Lu on Hf's site next to Ti on Hf's site in monoclinic HfO2 (P21/c) (in its lowest form at each charge) was studied in HSEsol (remark: not checked against measurements), where its relaxation volume of the defect with charge -1, electron chemical potential at the VBM equals 1.7 Å³, its relaxation volume ΔV_rel of the -1 charge state, Fermi energy at the conduction band edge equals -0.1 Å³, its biaxial strain coefficient of the formation energy ((001) plane, tensile strain positive) in charge state -1, Fermi energy at the valence-band maximum equals 4 meV/% and its strain coefficient of the formation energy for uniaxial stress along [100], tension positive, charge state q = -1, EF = VBM equals -46 meV/%.